DFT results

formula & space group & method & result \\
\hline
Zr₂Co₃Cu & P6₃/mmc, no. 194 & DFT (r2SCAN) & optical dielectric constant (real part, 633 nm) -7.0; ε″(633 nm) 30 \\
Mg₂GeO₄ & Fddd, no. 70 & DFT (r2SCAN) & electron effective mass m* 0.36 m₀ \\